Computed values

MoGe2 (P6222, #180)
functional: r²SCAN
remark: without LO-TO splitting
highest phonon wavenumber at q = 0 (without LO–TO splitting): 252 cm⁻¹

CsRbCd2Bi2 (P4mm, #99), in the unit cell of CsRbMg2Bi2
functional: r²SCAN
remark: without LO-TO splitting
highest phonon wavenumber at q = 0 (without LO–TO splitting): 125 cm⁻¹

CdHg4Se2STe2 (Cm, #8)
functional: B3LYP
average volume per atom: 32.8 A^3/atom

CuNiGe4 (R-3m)
functional: DFT-LDA
computed energy gap: 0.00 eV

BaAu2Cu3 (P6/mmm, #191)
functional: SG4
computed energy gap: 0.00 eV

ScRhH6 (R-3m, #166)
functional: GGA-PBEsol
heat of formation: -0.32 eV per atom

Pb5Sn3Se8 (R-3m, #166)
functional: GGA-PBEsol
average volume per atom: 27.6 A^3/atom

Zr5VC6 (P-3m1, #164)
functional: GGA-PBEsol
bulk modulus B0: 246 GPa

Cs3NaMo2O8 (P-3m1)
functional: MGGAC
remark: doubtful
effective mass of electrons: 4.65 m0

CsRb3Ca4As2Sb2 (I4mm, #107)
functional: DFT-LDA
formation energy referenced to the P4mm phases of Cs2Ca2AsSb and Rb2Ca2AsSb: -0.553 meV/atom

CoIr5 (P4/mmm, #123)
functional: HSE
computed energy gap: 0.00 eV

AgMg2AlSe4 (I-42m)
functional: HSE
computed energy gap: 2.86 eV

BeZnSe2 (Cm, #8)
functional: HSE06+BSE
BSE refractive index at 589 nm: 2.741

Zr2PdZn3In2 (P-4m2, #115), in the unit cell of Zr2PdCu3In2
functional: r²SCAN
electron-phonon resistivity at 300 K: 81.3 μΩ·cm

LiCuHgSiS4 (I-4)
functional: r²SCAN
remark: without LO-TO splitting
highest phonon wavenumber at q = 0 (without LO–TO splitting): 515 cm⁻¹

Rb2NbSeCl5 (I4mm, #107), P = 6 GPa
functional: r²SCAN
lowest q = 0 optical phonon frequency ν_opt (minus sign if imaginary): 50.18 cm⁻¹
average high-frequency dielectric constant: 4.309
mean long-wavelength refractive index: 2.076

GeBiTe2Se (C2, #5), +1% (001) biaxial strain, out-of-plane dimension fixed
functional: r²SCAN+D3(BJ)
lowest q = 0 optical phonon frequency ν_opt (minus sign if imaginary): 25.99 cm⁻¹

AlYPd2 (P4/mmm, #123), in the unit cell of MgYPd2
functional: HSE
computed energy gap: 0.00 eV

Au3TaS4 (P-43m, #215)
functional: DFT-LDA
heat of formation: -0.41 eV per atom

TiW2CN2 (P3m1, #156)
functional: r²SCAN
lattice parameter a: 2.885 Å
c-axis length: 8.460 Å
D_calc: 12.40 g/cm³
average nearest-neighbor distance: 2.150 Å

BaGaAlSe4 (P4/nbm, #125), +1.5% (001) biaxial strain, out-of-plane dimension fixed
functional: HSE
lowest q = 0 optical phonon frequency ν_opt (minus sign if imaginary): 36.55 cm⁻¹

hexagonal ZnS
functional: WC
computed energy gap: 2.13 eV
experimental value: band gap 3.91 eV (2H, 2 K, gap at Gamma)

InGa2Sn (P4/mmm)
functional: r²SCAN
remark: doubtful
avg. Fermi velocity vF: 11.67 10⁵ m/s

Zr3Ti2NbN6 (C2/m, #12)
functional: GGA-PBEsol
bulk modulus B0: 284 GPa